DFT results

## titanium orthosilicate (TiSiO4) in P63mc, hexagonal, in the SnSiO4 lattice
GGA-PBEsol results
remark: doubtful
harmonic mean of the directional hole effective masses: 1.845 m0

## ZrHfGe2O8 in Pm, monoclinic
GGA-PBE results
harmonic mean of the directional hole effective masses: 1.830 m0